Computed values

Task: estimate the DFT-r2SCAN result for MoNi2B4 (Immm).
Answer: avg. Bader vol. (Mo) 11.0 Å3, avg. Bader vol. (Ni) 9.3 Å3 and avg. Bader vol. (B) 7.2 Å3

Q: What does DFT-r2SCAN give for BaYPd2Al4 (Amm2)?
A: The resistivity–mean free path product along the worst axis is 27.5 ×10⁻¹⁶ Ω m².

Q: What does DFT-r2SCAN give for BaSr3Ni (Pm-3m)?
A: The volume magnetization μ0M is 0.019 T and the degree of spin polarisation at the Fermi energy is -51 %.

Task: estimate the DFT-r2SCAN result for La4Mg (I4/m).
Answer: Mg quadrupolar coupling constant CQ (absolute value) 0.289 MHz and highest nuclear quadrupole resonance frequency of magnesium 0.087 MHz

Q: What does r2SCAN+rVV10 give for C12H20O5 (C2)?
A: The average partial charge on carbon by Bader partitioning is 0.30 e, the average partial charge on hydrogen by Bader partitioning is 0.12 e and the average partial charge on oxygen by Bader partitioning is -1.19 e.

Task: estimate the DFT-r2SCAN result for Sr2CuAuP2 (P-6m2).
Answer: avg. Bader vol. (Sr) 18.3 Å3, avg. Bader vol. (Cu) 18.0 Å3, avg. Bader vol. (Au) 25.4 Å3 and avg. Bader vol. (P) 26.1 Å3

Q: What does DFT-r2SCAN give for LiGaCl4 (P21/c)?
A: The calculated Eg is 5.19 eV.

Q: What does DFT-HSE06 give for hexagonal Co2Ge (P63/mmc)?
A: The calculated Eg is 0.00 eV.
Measurements on it find a band gap of 0 eV (hexagonal, metallic, no gap).

Task: estimate the DFT-r2SCAN result for NaCdIn2(PO4)3 (C2/c).
Answer: calculated smallest direct gap 3.98 eV

Task: estimate the DFT-r2SCAN result for Ba3Sc2NbO9 (P-3m1).
Answer: formation energy -3.30 eV atom⁻¹

Q: What does DFT-r2SCAN give for Fe2Ir (Cmcm) (remark: metallic, and in good metals electrons carry most of the heat)?
A: The κe at 300 K (Wiedemann–Franz, PBEsol) is 39 W/m·K, the Pugh's ratio B/G is 2.14, the longitudinal sound velocity vL is 5.28 km/s, the sound velocity vT (shear mode) is 2.83 km/s, the average acoustic velocity is 3.17 km/s, the T_Debye is 400 K and the minimal lattice thermal conductivity (k_min) is 1.1 W/m·K.

Q: What does DFT-r2SCAN give for LiTlNpS3 (Cmcm)?
A: The average partial charge on lithium by Bader partitioning is 0.87 e, the average partial charge on thallium by Bader partitioning is 0.66 e, the average partial charge on neptunium by Bader partitioning is 2.04 e and the average partial charge on sulfur by Bader partitioning is -1.19 e.

Q: What does r2SCAN+rVV10 give for Ba2PtSb2 (C2/m)?
A: The ε″ (interband, 3 eV) is 7.2 and the ε″ (interband, 5 eV) is 6.8.

Q: What does DFT-r2SCAN give for ordered SrPtGa0.5Al0.5 (Ibam)?
A: The principal component of the electric field gradient at the strontium site is 0.77 ×10²¹ V/m², the strontium electric field gradient (EFG) asymmetry parameter is 0.15, the Sr quadrupolar coupling constant CQ (absolute value) is 5.65 MHz, the highest nuclear quadrupole resonance frequency of strontium is 0.941 MHz, the principal component of the electric field gradient at the gallium site is 1.89 ×10²¹ V/m² and the gallium electric field gradient (EFG) asymmetry parameter is 0.96.

Task: estimate the DFT-r2SCAN result for NbZnAl (Amm2).
Answer: K0 156 GPa

Task: estimate the DFT-r2SCAN result for CaIrZnAl (C2/m).
Answer: CIELAB lightness 78, CIELAB a* 0.00, yellowness (b*) 1 and chroma in the CIE L*a*b* colour space 1